Simulation summary

| Formula | Symmetry | Case | Functional | Heat of solution of Te on Mo's site [eV] | Heat of solution of Te on Mo's site at saturation [eV] | Change of volume by one atom of Te on Mo's site [Å³] | Binding energy of Te on Mo's site with a vacancy [eV] |
|---|---|---|---|---|---|---|---|
| Mo | Im-3m | dilute Te solute | r²SCAN | 1.39 | 1.92 | 3.6 | 0.85 |